DFT results

Within r²SCAN, Si3C in #44 ((001) biaxial strain, ε = -1.5%) is found to have a lowest zone-center optical phonon frequency (negative if imaginary) of 69.15 cm^-1. Ni3FeAl4 in P4/mmm was studied in r²SCAN, where its lowest zone-center optical phonon frequency (negative if imaginary) equals 128.7 cm^-1. La3YBi4 in #65 (shear strain of +4.5% between the [100] and [001] directions) was studied in HSE, where its lowest zone-center optical phonon frequency (negative if imaginary) equals 45.41 cm^-1. TiTaGaC in #164 ((0001) biaxial strain, ε = +3%) was studied in HSE, where its lowest zone-center optical phonon frequency (negative if imaginary) equals 78.47 cm^-1. Within r²SCAN, InAl2As3 in #44 (at a pressure of 2 GPa) is found to have a lowest zone-center optical phonon frequency (negative if imaginary) of 69.32 cm^-1, a lattice thermal conductivity at 300 K, averaged over x, y and z of 27.20 W m-1 K-1 and an average lattice thermal conductivity of the isotopically pure crystal at 300 K of 27.25 W m-1 K-1. Within GGA-PBEsol, CoNiCuSn2 in #156 ((11-20)-plane biaxial strain: +2%, cell clamped out of plane) is found to have a lowest zone-center optical phonon frequency (negative if imaginary) of 96.75 cm^-1. Within HSE, CrC in #225 ((110) biaxial strain, ε = +0.8%) is found to have a lowest zone-center optical phonon frequency (negative if imaginary) of 333.0 cm^-1. TiAlSe in P4/nmm was studied in HSE, where its lowest zone-center optical phonon frequency (negative if imaginary) equals 115.3 cm^-1. Within PET-MAD-S 1.6 (machine-learned potential), CaLa3Al8 in #156 is found to have a lowest zone-center optical phonon frequency (negative if imaginary) of 79.92 cm^-1. CuHg2AlSe4 in #121 was studied in N12, where its lowest zone-center optical phonon frequency (negative if imaginary) equals 34.86 cm^-1. Al2Se5 in #87 ((001) biaxial strain, ε = +0.5%) was studied in r2SCAN+D3(BJ)-ATM, where its lowest zone-center optical phonon frequency (negative if imaginary) equals 98.63 cm^-1, its average high-frequency dielectric constant equals 8.411, its isotropically averaged refractive index n(λ → ∞) equals 2.900 and its signed birefringence (n_ε − n_ω) equals -0.740. Within SevenNet-0 (machine-learned potential), In3N2P in #156 (+3% [11-20] uniaxial strain, lateral dimensions fixed) is found to have a lowest zone-center optical phonon frequency (negative if imaginary) of 23.47 cm^-1.